Computed values

amorphous In-Ga-Zn oxide (In:Ga:Zn = 5:1:3), O atom (bonded to 3 In and 1 Zn at 1.99 to 2.54 Å), defect-free, quenched sample 4 by r²SCAN with semicore states (remark: such values missed their lab check; a learned potential made the glass; the sign means little, as η is near 1) → C_Q (e²qQ/h) of ¹⁷O -2.71 MHz
amorphous mixed oxide of indium, gallium and zinc in the atomic proportions 2:1:1, O atom (bonded to 3 In; to 4 In without the defect; 2.96 Å from the defect) at interstitial H (charge -1; as H on metal; nearest metals In at 1.7 Å, In at 2.1 Å, Zn at 2.5 Å, In at 3.2 Å and In at 3.4 Å) by DFT (r2SCAN) (remark: such values missed their lab check; a learned potential made the glass; usually not the lowest form at this charge; includes a lasting rearrangement of the glass) → C_Q (e²qQ/h) of ¹⁷O 5.96 MHz, electric field gradient asymmetry parameter 0.28
amorphous mixed oxide of indium, gallium and zinc in the atomic proportions 1:3:2, O atom (bonded to 2 Ga and 1 Zn; 3.16 Å from the defect) at an O vacancy (charge 0; the missing O was bonded to 2 In and 1 Ga; nearest metals In at 1.6 Å, Ga at 1.9 Å, In at 2.0 Å, Ga at 3.2 Å and Ga at 3.2 Å) by DFT (r2SCAN) (remark: such values missed their lab check; a learned potential made the glass) → C_Q (e²qQ/h) of ¹⁷O 5.76 MHz, electric field gradient asymmetry parameter 0.70
amorphous mixed oxide of indium, gallium and zinc in the atomic proportions 2:1:3, O atom (bonded to 1 In, 2 Ga and 1 Zn; 3.35 Å from the defect) at interstitial H (charge +1; as a hydroxyl; nearest metals Zn at 2.5 Å, In at 2.7 Å, In at 2.7 Å, In at 2.7 Å and Zn at 2.9 Å) by HSE06 on r²SCAN geometries (remark: such values missed their lab check; a learned potential made the glass; includes a lasting rearrangement of the glass) → C_Q (e²qQ/h) of ¹⁷O 2.26 MHz
amorphous In-Ga oxide (In:Ga = 1:1), O atom (bonded to 1 In and 2 Ga; 3.05 Å from the defect) (the lower in coupling of 2 such) at an O vacancy (charge +2; the missing O was bonded to 1 In and 2 Ga; nearest metals In at 2.1 Å, Ga at 2.2 Å, Ga at 2.3 Å, Ga at 2.7 Å and Ga at 3.2 Å) by DFT (r2SCAN) (remark: such values missed their lab check; a learned potential made the glass; includes a lasting rearrangement of the glass) → C_Q (e²qQ/h) of ¹⁷O 4.68 MHz, electric field gradient asymmetry parameter 0.55
amorphous oxide of In and Zn in the atomic ratio 1:5, O atom (bonded to 1 In and 3 Zn; 3.99 Å from the defect) at interstitial H (charge -1; as a hydroxyl; nearest metals Zn at 2.4 Å, Zn at 2.5 Å, Zn at 2.5 Å, Zn at 2.6 Å and Zn at 2.7 Å) by DFT (r2SCAN) (remark: such values missed their lab check; a learned potential made the glass; metals trap two of the electrons, and in HSE06 such forms are almost never as stable as charge +1; includes a lasting rearrangement of the glass) → C_Q (e²qQ/h) of ¹⁷O 1.92 MHz, electric field gradient asymmetry parameter 0.75
amorphous mixed oxide of indium, gallium and zinc in the atomic proportions 3:1:2, O atom (bonded to 2 In and 2 Zn at 1.92 to 2.19 Å), defect-free, quenched sample 5 by LAK on r²SCAN geometries (remark: such values missed their lab check; a learned potential made the glass) → C_Q (e²qQ/h) of ¹⁷O -2.56 MHz
a-InGaZnO$_4$ (low density, 5.24 g/cc), O atom (bonded to 1 In, 1 Ga and 1 Zn; 3.63 Å from the defect) at an O vacancy (charge +2; the missing O was bonded to 1 Ga and 3 Zn; nearest metals Zn at 1.8 Å, Ga at 2.0 Å, Zn at 2.8 Å, Zn at 2.8 Å and In at 3.5 Å) by DFT (r2SCAN) (remark: such values missed their lab check; a learned potential made the glass; includes a lasting rearrangement of the glass) → C_Q (e²qQ/h) of ¹⁷O 4.98 MHz, electric field gradient asymmetry parameter 0.10
amorphous mixed oxide of indium, gallium and zinc in the atomic proportions 10:1:1, O atom (bonded to 3 In and 1 Zn at 2.10 to 2.20 Å), defect-free, quenched sample 1 by r²SCAN with semicore states (remark: such values missed their lab check; a learned potential made the glass) → C_Q (e²qQ/h) of ¹⁷O -1.91 MHz
amorphous oxide of In and Zn in the atomic ratio 5:1, O atom (bonded to 1 In and 2 Zn; 3.23 Å from the defect) at an O vacancy (charge +2; the missing O was bonded to 2 In and 1 Zn; nearest metals In at 1.9 Å, Zn at 2.0 Å, In at 2.2 Å, In at 3.0 Å and In at 3.2 Å) by LAK on r²SCAN geometries (remark: such values missed their lab check; a learned potential made the glass; the structure isn't a minimum in HSE06) → C_Q (e²qQ/h) of ¹⁷O 4.29 MHz
amorphous mixed oxide of indium, gallium and zinc in the atomic proportions 1:1:4, O atom (bonded to 1 Ga and 2 Zn; 3.49 Å from the defect) at an O vacancy holding one H (charge +1; as H on metal; the missing O was bonded to 4 Zn; nearest metals Zn at 2.1 Å, Zn at 2.3 Å, Zn at 2.4 Å, Zn at 2.6 Å and Zn at 3.3 Å) by HSE06 on r²SCAN geometries (remark: such values missed their lab check; a learned potential made the glass; includes a lasting rearrangement of the glass) → C_Q (e²qQ/h) of ¹⁷O 4.88 MHz
amorphous mixed oxide of indium, gallium and zinc in the atomic proportions 3:1:1, O atom (bonded to 3 In and 1 Ga at 1.85 to 2.43 Å), defect-free, quenched sample 1 by DFT (r2SCAN) (remark: such values missed their lab check; a learned potential made the glass) → C_Q (e²qQ/h) of ¹⁷O 3.00 MHz, electric field gradient asymmetry parameter 0.64
non-crystalline In$_2$O$_3$, O atom (bonded to 4 In; to 3 In without the defect; 3.38 Å from the defect) at an O vacancy holding one H (charge -1; as H on metal; the missing O was bonded to 3 In; nearest metals In at 1.8 Å, In at 1.9 Å, In at 2.2 Å, In at 3.5 Å and In at 3.5 Å) by LAK on r²SCAN geometries (remark: such values missed their lab check; a learned potential made the glass; it may ionize in a larger cell; metals trap two of the electrons, and in HSE06 such forms are almost never as stable as charge +1; the sign means little, as η is near 1) → C_Q (e²qQ/h) of ¹⁷O -2.25 MHz
amorphous In-Ga oxide (In:Ga = 1:2), O atom (bonded to 1 In and 2 Ga; 3.67 Å from the defect) at interstitial H (charge -1; as a hydroxyl; nearest metals Ga at 2.5 Å, In at 2.6 Å, Ga at 2.7 Å, In at 2.7 Å and In at 3.5 Å) by DFT (r2SCAN) (remark: such values missed their lab check; a learned potential made the glass; metals trap two of the electrons, and in HSE06 such forms are almost never as stable as charge +1; includes a lasting rearrangement of the glass) → C_Q (e²qQ/h) of ¹⁷O 4.56 MHz, electric field gradient asymmetry parameter 0.73
amorphous In-Ga-Zn oxide (In:Ga:Zn = 4:2:3), O atom (bonded to 3 In at 2.12 to 2.21 Å), defect-free, quenched sample 6 by DFT (r2SCAN) (remark: such values missed their lab check; a learned potential made the glass) → C_Q (e²qQ/h) of ¹⁷O 4.08 MHz, electric field gradient asymmetry parameter 0.14
amorphous oxide of In and Zn in the atomic ratio 1:3, O atom (bonded to 1 In and 3 Zn; 3.11 Å from the defect) at an O vacancy holding one H (charge +1; as H on metal; the missing O was bonded to 1 In and 3 Zn; nearest metals Zn at 1.9 Å, Zn at 2.0 Å, In at 2.3 Å, Zn at 2.4 Å and Zn at 3.1 Å) by DFT (r2SCAN) (remark: such values missed their lab check; a learned potential made the glass) → C_Q (e²qQ/h) of ¹⁷O -1.89 MHz, electric field gradient asymmetry parameter 0.85